First-principles data

According to PBEsol, grain-boundary diffusion of F in the Σ9 (221)[1-10] symmetric tilt boundary of bcc W (remark: the same calculation in r2SCAN missed its lab check; may depend on the cell's width) has a segregation energy relative to the most stable site in bulk W (negative = favourable) of -3.48 eV.